DFT results

formula  space group  functional  remark  net magnetic moment [μB per atom]
BaIrGa₆  P4/mmm  r2SCAN meta-GGA  -  0.00
Np4Ru7Sb6  Im-3m  r2SCAN meta-GGA  -  0.85
Cu₁₃Ag₇  P1  r2SCAN meta-GGA  -  0.00
Ti₃SnC₂ MAX phase  -  r2SCAN meta-GGA  -  0.00
Ti₂NbB₄  Immm  r2SCAN meta-GGA  -  0.00
BaTi₂O₅  C2  r2SCAN meta-GGA  -  0.00
Sc₆Fe₂Pb  Immm  DFT (PBEsol)  -  0.00
MgZnS2  I-42d  r2SCAN meta-GGA  -  0.00
Mo2C  Pbcn  r2SCAN+rVV10  -  0.00
K₂Ca(SeO₃)₂  R3̄m  r2SCAN+rVV10  -  0.00
Co₃InSn₂  P6/mmm  DFT (PBEsol)  the magnetic order is undecided  0.14
Cr3FeAs4  P2/m  r2SCAN meta-GGA  -  0.81